compound  space group  system  method  mean distance to the nearest neighbour [Å]  shortest distance from Cu to its first shell of neighbours [Å]  longest distance from Cu to its first shell of neighbours [Å]
CuKN2Ti  #115  +1% biaxial strain in the (001) plane, other dimensions held  DFT-PBEsol  2.177  2.022  2.022